Simulation summary

Task: estimate the r²SCAN result for RuAl₄ in P4̄2₁c, #114.
Answer: net magnetic moment μ 0.0 μB/atom

Task: estimate the r²SCAN+rVV10 result for a CoNbO₄(110) slab in C2/m, #12.
Answer: semilocal EA 5.24 eV and ionisation energy I at the semilocal level 6.40 eV

Task: estimate the r²SCAN result for a HoRh₂Ge₂(001) slab in I4/mmm, #139.
Answer: electron work function 2.8 eV

Task: estimate the HSE06 (on a learned potential's structures, which DFT didn't relax again where its forces were small, with any size correction from that potential's own relaxations, and in HSE06's lattice) result for MnSn(BO₃)₂ in R3̄, #148 (remark: here with no correction for the supercell's size).
Answer: HSE06-calculated migration energy Em of Cu_i along the easiest route 0.155 eV